[DFT-HSE06] N_O in a-InGaZnO4 (cooling rate 3 K/ps), Fermi level at Ec, reference states 1/2 N2 and 1/2 O2, first shell of the O site before defect formation: Ga 1.88 Å, Zn 2.02 Å, Zn 2.10 Å, In 2.29 Å (remark: a learned potential made the glass; not checked against measurements, and a related check on crystals missed; a single hole may be bound too weakly; one site in one model): E_form, charge state 0 = 4.56 eV
[r2SCAN+rVV10] Pca2₁ ZrO2 with 3.12% Be on cation sites, compensated by vacancies on 1.56% of O sites, (111) epitaxial film, -2% biaxial strain, alloy modeled by one Zr31BeO63 SQS: effective coordination number of Be = 3.0, mean interatomic distance from Be to its bonded neighbors = 1.564 Å, effective coordination number of Zr = 6.7, mean interatomic distance from Zr to its bonded neighbors = 2.128 Å, effective coordination number of O = 3.3, mean interatomic distance from O to its bonded neighbors = 2.102 Å
[RPBE//rev-vdW-DF2] elementary step SiBr2CH3* + * → SiBrCH3* + Br* on Mo3Si(110) with Si termination (remark: not checked against measurements): ΔrE for separately adsorbed species = -0.04 eV
[DFT-HSE06] HfZrO4 (HZO) [P21, #4], interstitial Si, alloy with an ordered atomic arrangement (remark: a lower state may be missing; the host's gap may be too narrow; the guest may have taken a host atom's site; this method missed its lab check): (2-/4-) CTL above the VBM = 5.06 eV, (2-/4-) CTL below the CBM = 0.69 eV